Computed values

transition-state theory on optB88-vdW//r²SCAN+rVV10 predicts that the reaction HfCp(NMe2)3 → Hf(C5H5)(NMe2)2* + NMe2* (HfCp(NMe2)3 = (cyclopentadienyl)tris(dimethylamido)hafnium) at a full inhibitor layer of hexanethiol (bound by HexSH → C6H13S* + ½ H2; 6.1 per nm²), less one molecule per cell, on clean W(110) surface (surface cell area 1.48 nm², p = 10 Pa) (remark: not checked against measurements; from a constrained structure, not a true saddle; the final products' energy is unknown; the inhibitors move aside, over an unknown barrier; the reference layer relaxed to a lower form; with estimated vibrations) has a base-10 logarithm of the per-site net rate in s⁻¹ at 150 °C, assuming no competing reactions of -110.3, a base-10 logarithm of the per-site net rate in s⁻¹ at 250 °C, assuming no competing reactions of -90.6 and a base-10 logarithm of the per-site net rate in s⁻¹ at 350 °C, assuming no competing reactions of -77.2.
transition-state theory on HSE06-D3(BJ)//r²SCAN+rVV10 predicts that the reaction O-H* + Hf(MeCp)2Me(OMe) → O-Hf(MeCp)2(OMe)* + CH4 (Hf(MeCp)2Me(OMe) = methoxo(methyl)bis(methylcyclopentadienyl)hafnium) at a full inhibitor layer of bis(dimethylamino)dimethylsilane (bound by SiMe2(NMe2)2 + H* → SiC4H12N* + C2H7N; 2.1 per nm²) on a-SiO2 (4.1 OH/nm²) (surface cell area 1.45 nm², p = 10 Pa) (remark: not checked against measurements; one patch of a glass that a learned potential made; the slab has a lower form; with estimated vibrations) has a base-10 logarithm of the per-site net rate in s⁻¹ at 150 °C, assuming no competing reactions of -10.1, a base-10 logarithm of the per-site net rate in s⁻¹ at 250 °C, assuming no competing reactions of -8.6 and a base-10 logarithm of the per-site net rate in s⁻¹ at 350 °C, assuming no competing reactions of -7.6.